Computed values

crystal & space group & theory & shear modulus of elasticity [GPa] & elastic modulus (E) [GPa] \\
\hline
Ag2 Al1 Sr2 & Immm & r²SCAN & 20 & 51 \\
Ba1 Cu1 Gd2 O5 & Pnma & r²SCAN & 65 & 167 \\
Ge2 Ni1 Th1 & Cmcm & r²SCAN & 63 & 162 \\
Eu2 Li1 Mg1 & P4/mmm & r²SCAN+rVV10 & 13 & 31 \\
Ge2 Mn1 Se4 & C2/m & r²SCAN+U+rVV10 & 15 & 37 \\
Al1 Bi2 In1 & I$\bar{4}$2d & r²SCAN & 21 & 54 \\
LaRh6GaGe3 & P-6m2 & r²SCAN & 76 & 200 \\
Ag8 Al7 Mo1 O16 & P$\bar{3}$m1 & r²SCAN & 55 & 149 \\